First-principles data

formula  space group  method  result
CaAu6Ga  P4/mmm  r2SCAN meta-GGA  mean Bader effective charge QB of Ca 1.49 e; mean Bader effective charge QB of Au -0.38 e; mean Bader effective charge QB of Ga 0.79 e
YHfPt4Si2  Amm2, orthorhombic  r2SCAN meta-GGA  mean Bader effective charge QB of Y 1.78 e; mean Bader effective charge QB of Hf 1.91 e; mean Bader effective charge QB of Pt -1.27 e; mean Bader effective charge QB of Si 0.70 e
Zr4InC2S  P-6m2, hexagonal  r2SCAN meta-GGA  mean Bader effective charge QB of Zr 1.70 e; mean Bader effective charge QB of In -0.96 e; mean Bader effective charge QB of C -2.23 e; mean Bader effective charge QB of S -1.40 e
Sr2NiScPO3  P4/nmm, tetragonal  r2SCAN meta-GGA  mean Bader effective charge QB of Sr 1.55 e; mean Bader effective charge QB of Ni 0.10 e; mean Bader effective charge QB of Sc 1.99 e; mean Bader effective charge QB of P -0.84 e; mean Bader effective charge QB of O -1.45 e
Fe2PaVO8  I-4m2  r²SCAN+U  mean Bader effective charge QB of Fe 1.84 e; mean Bader effective charge QB of Pa 3.02 e; mean Bader effective charge QB of V 2.39 e; mean Bader effective charge QB of O -1.14 e
BaRh2Bi2  Fddd, orthorhombic  r²SCAN+rVV10  mean Bader effective charge QB of Ba 1.31 e; mean Bader effective charge QB of Rh -0.60 e; mean Bader effective charge QB of Bi -0.06 e
C15H19IN2O4S2  P1, triclinic  r²SCAN+rVV10  mean Bader effective charge QB of C 0.19 e; mean Bader effective charge QB of H 0.11 e; mean Bader effective charge QB of O -1.29 e; mean Bader effective charge QB of N -1.38 e; mean Bader effective charge QB of S 1.89 e; mean Bader effective charge QB of I -0.71 e
Mn5Ge3  C2/c  r2SCAN meta-GGA  mean Bader effective charge QB of Mn 0.49 e; mean Bader effective charge QB of Ge -0.82 e
AgAlSbS4  Imma  r2SCAN meta-GGA  mean Bader effective charge QB of Ag 0.46 e; mean Bader effective charge QB of Al 2.35 e; mean Bader effective charge QB of Sb 1.45 e; mean Bader effective charge QB of S -1.07 e
HgCrCl3  R-3, rhombohedral  r²SCAN+U+rVV10  mean Bader effective charge QB of Hg 0.06 e; mean Bader effective charge QB of Cr 1.64 e; mean Bader effective charge QB of Cl -0.57 e
Rh7Pt3  C2/m, monoclinic  r2SCAN meta-GGA  mean Bader effective charge QB of Rh 0.12 e; mean Bader effective charge QB of Pt -0.27 e
K3SrAm2O6  C2/m, monoclinic  r2SCAN meta-GGA  mean Bader effective charge QB of K 0.81 e; mean Bader effective charge QB of Sr 1.55 e; mean Bader effective charge QB of Am 2.10 e; mean Bader effective charge QB of O -1.36 e
Ta3NbC2As2  P3m1, trigonal  r2SCAN meta-GGA  mean Bader effective charge QB of Ta 1.62 e; mean Bader effective charge QB of Nb 1.47 e; mean Bader effective charge QB of C -1.97 e; mean Bader effective charge QB of As -1.19 e
CaAg2RuF8  P2/m, monoclinic  r2SCAN meta-GGA  mean Bader effective charge QB of Ag 0.84 e; mean Bader effective charge QB of Ca 1.71 e; mean Bader effective charge QB of Ru 2.15 e; mean Bader effective charge QB of F -0.69 e
BaPtSi2  Cmcm  r2SCAN meta-GGA  mean Bader effective charge QB of Ba 1.23 e; mean Bader effective charge QB of Pt -1.52 e; mean Bader effective charge QB of Si 0.14 e
Mn2Pd9Bi  P4/mmm  r2SCAN meta-GGA  mean Bader effective charge QB of Mn 0.97 e; mean Bader effective charge QB of Pd -0.29 e; mean Bader effective charge QB of Bi 0.71 e
C12H19O4P  P2_1, monoclinic  r²SCAN+rVV10  mean Bader effective charge QB of C 0.03 e; mean Bader effective charge QB of H 0.09 e; mean Bader effective charge QB of P 3.88 e; mean Bader effective charge QB of O -1.47 e
Sc4CuAgGa2  R-3m  r2SCAN meta-GGA  mean Bader effective charge QB of Sc 1.48 e; mean Bader effective charge QB of Cu -1.35 e; mean Bader effective charge QB of Ag -1.32 e; mean Bader effective charge QB of Ga -1.63 e
strontium nitride hydride  Fd-3m, cubic  r2SCAN meta-GGA  mean Bader effective charge QB of Sr 1.39 e; mean Bader effective charge QB of N -1.99 e; mean Bader effective charge QB of H -0.80 e
Ca8AuSn2  C2/m  r2SCAN meta-GGA  mean Bader effective charge QB of Ca 1.18 e; mean Bader effective charge QB of Au -3.76 e; mean Bader effective charge QB of Sn -2.84 e
α-Fe6Ga5  -  r2SCAN meta-GGA  mean Bader effective charge QB of Fe 0.04 e; mean Bader effective charge QB of Ga -0.05 e
SrCaBr4  P2/m  r²SCAN+rVV10  mean Bader effective charge QB of Sr 1.59 e; mean Bader effective charge QB of Ca 1.57 e; mean Bader effective charge QB of Br -0.79 e
ordered Mg2Ge0.5Si0.5  R-3m, rhombohedral  r2SCAN meta-GGA  mean Bader effective charge QB of Mg 1.55 e; mean Bader effective charge QB of Ge -3.09 e; mean Bader effective charge QB of Si -3.13 e
ordered YIn0.75Al0.25  P4/mmm, tetragonal  r2SCAN meta-GGA  mean Bader effective charge QB of Y 1.38 e; mean Bader effective charge QB of In -1.37 e; mean Bader effective charge QB of Al -1.41 e